| crystal | space group | functional | net magnetic moment μ [Bohr magnetons per atom] | measured |
|---|---|---|---|---|
| Y2Mn2Ga2C | C2/m | PBEsol | 0.14 | - |
| CoPt | Amm2, No. 38 | r2SCAN | 1.20 | CoPt (tetragonal, P4/mmm): saturation moment per atom 1.18 μB (low temperature) |
| CoPd4Zn | P4/mmm | v2-sregTM | 0.44 | - |
| UNi6Ge6 | P6/mmm, No. 191 | HSE06 | 0.41 | - |